According to rev-vdW-DF2, an ordered monolayer of the alcohol C10H5F17O (R-OH → RO* + H*, R = 1H,1H,2H,2H-perfluorodecyl, H* on a surface anion) on bare monoclinic HfO$_2$($\bar{1}$11) substrate (2.29 molecules/nm², 1 per cell) (remark: this kind of calculation missed its lab check) has a monolayer thickness (from the uncoated surface's top atom to the molecules', not counting H) of 9.3 Å.

According to rev-vdW-DF2, an ordered monolayer of the alcohol C18H38O (R-OH → RO* + H*, R = octadecyl, H* on a surface anion) on adsorbate-free anatase TiO$_2$(101) (3.45 molecules/nm², 2 per cell) (remark: this kind of calculation missed its lab check; protons moved, so the layer isn't quite the equation's product) has a monolayer thickness (from the uncoated surface's top atom to the molecules', not counting H) of 15.5 Å.

According to rev-vdW-DF2, an ordered monolayer of the alcohol C8H18O (R-OH → RO* + H*, R = octyl, H* on a surface anion) on bare monoclinic WO3(001) (1.84 molecules per nm², 1 per cell) (remark: this kind of calculation missed its lab check; protons moved, so the layer isn't quite the equation's product) has a monolayer thickness (from the uncoated surface's top atom to the molecules', not counting H) of 3.6 Å.

At the rev-vdW-DF2 level, an ordered monolayer of the alkyne C6H10 (R-C≡CH → RCC* + ½ H2, R = butyl) on (0001) face of bare ruthenium (4.54 molecules/nm², 2 per cell) (remark: this kind of calculation missed its lab check) shows a monolayer thickness (from the uncoated surface's top atom to the molecules', not counting H) of 5.8 Å.

According to rev-vdW-DF2, an ordered monolayer of the carboxylic acid C13H10O2 (R-COOH → RCOO* + ½ H2, R = biphenyl-4-yl) on bare Mo(110) (4.09 molecules per nm², 2 per cell) (remark: this kind of calculation missed its lab check; a carboxylate has bent over, and binds through its carbon too) has a monolayer thickness (from the uncoated surface's top atom to the molecules', not counting H) of 9.4 Å.

At the rev-vdW-DF2 level, an ordered monolayer of the phosphonic acid C18H39O3P (R-PO(OH)2 → RPO3H* + ½ H2, R = octadecyl) on (100) face of bare copper (3.94 molecules/nm², 1 per cell) (remark: this kind of calculation missed its lab check) shows a monolayer thickness (from the uncoated surface's top atom to the molecules', not counting H) of 18.5 Å.

At the rev-vdW-DF2 level, an ordered monolayer of the alkene C10H20 (Si-H* + R-CH=CH2 → Si-CH2CH2R*, R = octyl) on Si(100)-(2×1), with one H on each dimer atom (3.38 molecules per nm², 2 per cell) (remark: this kind of calculation missed its lab check) shows a monolayer thickness (from the uncoated surface's top atom to the molecules', not counting H) of 8.0 Å.

At the rev-vdW-DF2 level, an ordered monolayer of the thiol C4H10S (R-SH → RS* + ½ H2, R = butyl) on (0001) face of bare cobalt (5.44 molecules/nm², 2 per cell) (remark: this kind of calculation missed its lab check) shows a monolayer thickness (from the uncoated surface's top atom to the molecules', not counting H) of 6.6 Å.

According to rev-vdW-DF2, an ordered monolayer of the thiol C12H26S (R-SH → RS* + H*, R = dodecyl, H* on a surface anion) on bare wurtzite ZnO(10-10) (4.47 molecules/nm², 3 per cell) (remark: this kind of calculation missed its lab check) has a monolayer thickness (from the uncoated surface's top atom to the molecules', not counting H) of 13.8 Å.

At the rev-vdW-DF2 level, an ordered monolayer of the sulfonic acid C10H5F17O3S (R-SO3H → RSO3* + H*, R = 1H,1H,2H,2H-perfluorodecyl, H* on a surface anion) on bare Cu$_2$O(111) surface (3.23 molecules/nm², 1 per cell) (remark: this kind of calculation missed its lab check; a non-stoichiometric surface may be more stable; includes a rearrangement of the surface) shows a monolayer thickness (from the uncoated surface's top atom to the molecules', not counting H) of 13.5 Å.

According to rev-vdW-DF2, an ordered monolayer of the thiol C2H6S (R-SH → RS* + ½ H2, R = ethyl) on (111) face of bare silver (5.56 molecules/nm², 2 per cell) (remark: this kind of calculation missed its lab check; without the metal adatoms that real thiolates bind) has a monolayer thickness (from the uncoated surface's top atom to the molecules', not counting H) of 4.4 Å.

At the rev-vdW-DF2 level, an ordered monolayer of the thiol C11H22S (R-SH → RS* + ½ H2, R = undec-10-enyl) on (110) face of bare tungsten (4.04 molecules/nm², 2 per cell) (remark: this kind of calculation missed its lab check) shows a monolayer thickness (from the uncoated surface's top atom to the molecules', not counting H) of 12.1 Å.

According to rev-vdW-DF2, an ordered monolayer of the aminosilane C15H35NOSi (O-H* + R-SiMe2(NMe2) → O-SiMe2R* + HNMe2, R = 11-hydroxyundecyl) on (0001) plane of low quartz (α-SiO$_2$) with a silanol number of 9.7 OH/nm² (all geminal) (2.44 molecules/nm², 2 per cell) (remark: this kind of calculation missed its lab check) has a monolayer thickness (from the uncoated surface's top atom to the molecules', not counting H) of 9.6 Å.

According to rev-vdW-DF2, an ordered monolayer of the thiol C6H6S (R-SH → RS* + H*, R = phenyl, H* on a surface anion) on bare (0001)-oriented α-Al$_2$O$_3$ substrate (5.11 molecules/nm², 2 per cell) (remark: this kind of calculation missed its lab check) has a monolayer thickness (from the uncoated surface's top atom to the molecules', not counting H) of 6.6 Å.

According to rev-vdW-DF2, an ordered monolayer of the thiol C12H26S (R-SH → RS* + H*, R = dodecyl, H* on a surface anion) on bare GaN(10$\bar{1}$0) surface (4.06 molecules/nm², 2 per cell) (remark: this kind of calculation missed its lab check) has a monolayer thickness (from the uncoated surface's top atom to the molecules', not counting H) of 12.8 Å.

According to rev-vdW-DF2, an ordered monolayer of the silanetriol C11H26O3Si (O-H* + R-Si(OH)3 → O-Si(OH)2R* + H2O, R = undecyl) on OH/NH-terminated β-Si$_3$N$_4$(0001) (6.0 and 6.0 nm⁻², respectively) (2 molecules/nm², 1 per cell) (remark: this kind of calculation missed its lab check; the silanes aren't cross-linked) has a monolayer thickness (from the uncoated surface's top atom to the molecules', not counting H) of 7.3 Å.

At the rev-vdW-DF2 level, an ordered monolayer of the thiol C6H6S (R-SH → RS* + ½ H2, R = phenyl) on bare Ta(110) (5.21 molecules per nm², 2 per cell) (remark: this kind of calculation missed its lab check) shows a monolayer thickness (from the uncoated surface's top atom to the molecules', not counting H) of 6.2 Å.

According to rev-vdW-DF2, an ordered monolayer of the thiol C12H10S (R-SH → RS* + ½ H2, R = biphenyl-4-yl) on (111) face of bare platinum (5 molecules/nm², 2 per cell) (remark: this kind of calculation missed its lab check) has a monolayer thickness (from the uncoated surface's top atom to the molecules', not counting H) of 10.2 Å.